Zr2Se (010) [Pnnm]/PtCoO2 (0001) [R-3m] interface by r2SCAN+rVV10 → work of separation 5.84 J/m², shortest distance across 2.37 Å, contact potential -1.59 eV
Pna21 ZnGeN2(100) on Pmn21 Cu2HgSiS4(110) by r2SCAN+rVV10 with HSE06 band edges → valence offset (film less substrate) -1.22 eV, conduction offset (film less substrate) 0.407 eV
CaS (100) [Fm-3m] covered by MoP2 (010) [Cmc2_1] by r2SCAN+rVV10 with HSE06 band edges (remark: this method failed a lab check: a barrier's change between two metals on one substrate) → electron barrier 1.71 eV, hole barrier 1.68 eV
ZnS (110) [F-43m]/InGaP2 (001) [P-4m2] [zincblende (100)] interface by r2SCAN+rVV10 → work of separation 0.551 J/m², shortest distance across 2.26 Å, interface dipole 0.598 eV
Fm-3m SrS(100) on F-43m CdTe(100) by r2SCAN+rVV10 → work of separation 0.451 J/m², shortest distance across 2.60 Å, interface dipole -1.44 eV
Zn20O19 (Pm) by r2SCAN → energy of formation -1.58 eV per atom
LiF (100) [Fm-3m]/OsAl2 (001) [I4/mmm] interface by r2SCAN+rVV10 → work of separation 0.400 J/m², shortest distance across 1.90 Å, interface dipole -1.51 eV
ZnF2 (100) [P4_2/mnm]/MgWO4 (010) [P2/c] interface by r2SCAN+rVV10 → work of separation 1.02 J/m², shortest distance across 1.91 Å, interface dipole 1.28 eV
PdSi (011) [Pnma]/NaI (100) [Fm-3m] interface by r2SCAN+rVV10 → shortest distance across 2.84 Å, interface dipole 1.06 eV
Pm-3n W(100) on Fm-3m ScS(100) by r2SCAN+rVV10 → work of separation 3.31 J/m², shortest distance across 2.45 Å, contact potential 2.13 eV
monolayer WSi2N4 on Ag(100) by r2SCAN+rVV10 with HSE06 band edges (remark: this method failed a lab check: a barrier's change between two contacts, against spectra) → electron barrier 0.642 eV, hole barrier 2.05 eV
MgIn2F4 (P42/mbc) by derived from HSE06 and from an estimate of the branch point (r2SCAN+rVV10) → shifted height of the branch point above the valence-band top 0.54 eV
P-6m2 WN(10-10) on P42/mnm GeO2(100) by r2SCAN+rVV10 → shortest distance across 1.99 Å, interface dipole -0.725 eV
Im-3m W(110) on C2/c Pd5B2(100), fit 2 by r2SCAN+rVV10 → work of separation 4.26 J/m², shortest distance across 2.56 Å, contact potential 0.134 eV
NaCl (110) [Fm-3m]/SrTa2O6 (100) [Pnma] stack by r2SCAN+rVV10 with HSE06 band edges → valence offset (film less substrate) -0.0965 eV, conduction offset (film less substrate) 1.79 eV
SrTe (100) [Fm-3m]/CaO (100) [Fm-3m] stack by r2SCAN+rVV10 with HSE06 band edges → valence offset (film less substrate) 1.72 eV, conduction offset (film less substrate) -1.40 eV
TiN (100) [Fm-3m]/PtGe (001) [Pnma] interface by r2SCAN+rVV10 → work of separation 1.30 J/m², shortest distance across 2.00 Å, contact potential -1.87 eV
AlN (11-20) [P6_3mc] covered by IrO2 (100) [P4_2/mnm], coincidence cell 2 by r2SCAN+rVV10 with HSE06 band edges (remark: this method failed a lab check: a barrier's change between two metals on one substrate) → electron barrier 3.56 eV, hole barrier 2.08 eV
Lu2SiO5 (10-1) [C2/c]/GaSb (110) [F-43m] stack by r2SCAN+rVV10 with HSE06 band edges → valence offset (film less substrate) -4.17 eV, conduction offset (film less substrate) 1.73 eV
1L HfSe2 contacted by NbS2 by r2SCAN+rVV10 with HSE06 band edges (remark: this method failed a lab check: a barrier's change between two contacts, against spectra) → electron barrier 1.16 eV, hole barrier -0.0214 eV
In0.5Ga0.5As0.9375P0.0625/In0.5Al0.5As on InP(001) by HSE06+SOC → electron barrier from the first layer into the second 0.478 eV, hole barrier from the first layer into the second 0.253 eV, theoretical first layer's gap 0.698 eV, theoretical second layer's gap 1.43 eV
BaZrO3 (110) [Pm-3m] covered by Pt (111) [Fm-3m], coincidence cell 3 by r2SCAN+rVV10 with HSE06 band edges (remark: this method failed a lab check: a barrier's change between two metals on one substrate) → electron barrier 1.96 eV, hole barrier 2.71 eV
Pd7Se2 (001) [P2_1/c]/HgF2 (100) [Fm-3m] interface by r2SCAN+rVV10 → shortest distance across 2.14 Å, interface dipole -2.52 eV
TiN (100) [Fm-3m]/TbTe (100) [Fm-3m] interface by r2SCAN+rVV10 → work of separation 1.19 J/m², shortest distance across 2.39 Å, contact potential -0.472 eV